Computed values

InVO3 (R3c) by MACE-MPA-0 (machine-learned potential) → bulk modulus B 180 GPa
AuPd2Ca4 (R-3m) by DFT-PBEsol → elastic modulus C33 66.67 GPa, elastic modulus C44 25.45 GPa, ν (Hill average) 0.311, longitudinal sound speed in the polycrystalline material 3.649 km s⁻¹, polycrystalline transverse sound velocity 1.910 km s⁻¹, ΘD (elastic) 218.9 K
GaZn2LaGe (P4/nmm), neutral missing gallium atom (v_Ga), relative to the pure elements, supercell of 40 atoms by DFT-PBEsol → defect formation energy 1.36 eV
NbVO4 (P-6m2) by rVV10 → cell parameter a 2.897 Å, lattice parameter c 9.639 Å